Simulation summary

Within HSE06 hybrid DFT, InNbZr2 (P4/mmm) is found to have a computed VBM–CBM gap of 0.00 eV.

Within HSE06 hybrid DFT, iron diboride (P6/mmm) (keeping the MoB2 lattice) is found to have a computed VBM–CBM gap of 0.00 eV.